DFT results

Ba3As2P (P-62m), neutral Ba vacancy (site 1 of 2), 36-atom cell; r²SCAN; computed widest gap near the Fermi level 0.235 eV; computed gap between filled and empty levels 0.067 eV
BeNa₂SiSe₄ (I-4); HSE06; volume 23.6 Å³/atom